Zr3Pt4Ge4 (Immm) by PET-OMat-S (machine-learned potential) -> volume 18 Å³/atom
MnAs2O6 (P-31m), spin-parallel state by PBE0 -> calculated band gap 3.6 eV